Computed values

Ti3Sn in Cmcm by DFT-r2SCAN -> volume 17.8 Å³ per atom